DFT results

HSE06 with spin-orbit coupling where it matters, at 300 K gives monoclinic Ag₄HgGe₂S₇ (space group Cc) a density-of-states mass of the holes in HSE06 of 2.97 mₑ.

HSE06 with spin-orbit coupling where it matters, at 300 K gives orthorhombic Rb₃Y₃Se₄S₂ (space group Cmcm) (carriers: holes) a density-of-states mass of the holes in HSE06 of 1.51 mₑ.

HSE06 with spin-orbit coupling where it matters, at 300 K predicts that monoclinic MgPH (space group C2) has a density-of-states mass of the holes in HSE06 of 2.06 mₑ.

HSE06 with spin-orbit coupling where it matters, at 300 K predicts that orthorhombic CdBeSe₂ (space group Pna2₁) has a density-of-states mass of the holes in HSE06 of 0.67 mₑ.